DFT results

HfZrB<sub>4</sub> (hafnium zirconium boride) [No. 191], (11-20) surface plane, film thickness 7.9 Å / HSE06 / density of states within about 0.2 eV of the Fermi level 0.275 states/eV per atom
(001) V surface [No. 227], film thickness 4.6 Å / PBEsol / theoretical band gap 0.00 eV; vs experimental value: bulk V (phase not stated): band gap = 0 eV (metallic, no gap)
Ir4Mg3Si [Fmmm] / HSE06 / density of states within about 0.4 eV of the Fermi level 0.229 states/eV per atom
Fe2Ir5Ni2 [C2/m], (001) surface, 11.1 Å film / LDA (remark: not the ground state) / theoretical band gap 0.00 eV
CdZnPbGeAs<sub>4</sub> [No. 82] / PET-OMAD-S (machine-learned potential) / bulk modulus 55 GPa
Pd<sub>3</sub>AuBi<sub>2</sub>Sb<sub>6</sub> (palladium gold bismuth antimonide) [No. 148], neutral Bi-on-Au antisite (Bi<sub>Au</sub>), pure-element reservoirs, 48-atom supercell / r2SCAN / formation energy 0.90 eV
PdSiS<sub>3</sub> [No. 12] / r2SCAN+rVV10 / lattice constant a 14.01 Å / lattice constant b 3.403 Å / lattice constant c 9.092 Å
Zr<sub>3</sub>N (zirconium nitride) [No. 167], neutral N vacancy defect (Vac<sub>N</sub>), supercell size: 32 atoms, chemical potential limit: N-rich / MS0 (remark: doubtful: it includes the strain energy of another functional's geometry) / formation energy 3.86 eV
PdF<sub>4</sub> (palladium fluoride) [No. 43], (100) surface plane, film thickness 6.9 Å / HSE06 / theoretical band gap 1.48 eV
CsYCdBr<sub>6</sub> (cesium yttrium cadmium bromide) [No. 149], (11-20) surface plane, film thickness 7.2 Å / r2SCAN / surface energy 0.13 J/m²
Sc<sub>2</sub>Zr<sub>2</sub>O<sub>7</sub> (scandium zirconium oxide) [No. 12], (110) surface plane, film thickness 5.3 Å / r2SCAN / theoretical band gap 4.16 eV
K2NiF4-type Ba<sub>2</sub>SnO<sub>4</sub>, Li substitutional on Sn (Li<sub>Sn</sub>), 1 out of 5 / BLYP+D3(BJ) (remark: doubtful: it includes the strain energy of another functional's geometry) / substitution energy 3.87 eV
LaSb<sub>5</sub>O<sub>12</sub> [No. 166], Pb substitutional on Sb (Pb<sub>Sb</sub>) (6-fold site), 1 out of 10 / v2-sregTM / net spin moment of the cell 0.999 μB / largest spin moment on one atom 0.081 μB
Na<sub>2</sub>HgSnSe<sub>4</sub> (sodium mercury tin selenide) [No. 82], (100) surface plane, film thickness 13.5 Å / HSE06 / ionization energy 6.17 eV
SnPSe<sub>3</sub> [No. 14] / TASK / theoretical widest gap near the Fermi level 2.549 eV / theoretical gap between filled and empty levels 2.549 eV; vs experimental value: band gap = 1.73 eV (single crystal)
WMo<sub>2</sub>O<sub>8</sub> (tungsten molybdenum oxide) [No. 164], two-dimensional (2D) nanosheet, 1L / LDA / work function 6.04 eV